Computed values

Mg2Pd9Ag (space group P4/mmm) by r²SCAN => magnesium electric field gradient (V<sub>zz</sub>) -0.04 ×10²¹ V/m², Mg-site field-gradient asymmetry parameter 0.00, absolute value of eQV_zz/h at the magnesium nucleus 0.214 MHz, max. NQR freq. (Mg) 0.064 MHz
BaAc<sub>2</sub>H<sub>8</sub> (space group Immm, #71) by r²SCAN => barium electric field gradient (V<sub>zz</sub>) 2.81 ×10²¹ V/m², Ba-site field-gradient asymmetry parameter 0.78, absolute value of eQV_zz/h at the barium nucleus 16.0 MHz, max. NQR freq. (Ba) 8.78 MHz, actinium electric field gradient (V<sub>zz</sub>) -9.65 ×10²¹ V/m², Ac-site field-gradient asymmetry parameter 0.14
Ti5Si2Sb (space group I4/mcm) by r²SCAN => silicon electric field gradient (V<sub>zz</sub>) 2.45 ×10²¹ V/m², Si-site field-gradient asymmetry parameter 0.17, antimony electric field gradient (V<sub>zz</sub>) 7.77 ×10²¹ V/m², Sb-site field-gradient asymmetry parameter 0.00, absolute value of eQV_zz/h at the antimony nucleus 102 MHz, max. NQR freq. (Sb) 30.6 MHz
Ca<sub>8</sub>AuZn<sub>2</sub> (space group Cm, #8) by r²SCAN => zinc electric field gradient (V<sub>zz</sub>) -2.03 ×10²¹ V/m², Zn-site field-gradient asymmetry parameter 0.36, absolute value of eQV_zz/h at the zinc nucleus 5.99 MHz, max. NQR freq. (Zn) 1.75 MHz